trigonal CSi₂ in P3̄m1, #164 by MACE-MPA-0 (machine-learned potential) => volume 12.7 Å3/atom
Li3FeN2 in Ibam, at 4 GPa by RPBE => near-Fermi-level density of states (DOS, window half-width ≈ 0.4 eV) 0.362 states/eV per atom, spin polarization near the Fermi level -38.58 %, largest single-site spin moment (m_max) 0.804 μ_B
rhombohedral CaAl₂HfO₆ in R32, #155 by PBEsol => CBM effective mass 0.73 mₑ
orthorhombic PdNiGe₂ in Pmn2₁, #31, +0.75% biaxial strain in the (001) plane by PBEsol => near-Fermi-level density of states (DOS, window half-width ≈ 0.2 eV) 0.301 states/eV per atom, energy relative to the unstrained structure 0.870 meV/atom, ⟨σ∥⟩ (tension positive) 1.462 GPa